First-principles data

Crystal  Case  Method  Remark  Result
H-passivated 2×1 Si(100) surface with each dimer atom capped by a single H  recoil ejection of H from the surface, kick 25° from the outward normal at a random open azimuth to the H atom, which has 1 H-Si bond to the surface and is outermost, 1.18 nm² cell at 0 K  r2SCAN molecular dynamics  not checked against measurements  outward kinetic energy of the emitted hydrogen atom far from the surface, estimated for a recoil of 3.866 eV 0.11 eV; outward kinetic energy of the emitted hydrogen atom far from the surface, estimated for a recoil of 4.145 eV 0.30 eV; outward kinetic energy of the emitted hydrogen atom far from the surface, estimated for a recoil of 5.748 eV 1.60 eV
β-Si3N4(0001) with 6.0 Cl and 6.0 NH per nm²  recoil ejection of H from the surface, kick along the outward normal to the H atom, which has 1 H-N bond to the surface and lies 1.01 Å below the highest atom, 1.50 nm² cell at 0 K  r2SCAN molecular dynamics  not checked against measurements  outward kinetic energy of the emitted hydrogen atom far from the surface, estimated for a recoil of 5.4 eV 0.23 eV; outward kinetic energy of the emitted hydrogen atom far from the surface, estimated for a recoil of 7.292 eV 2.14 eV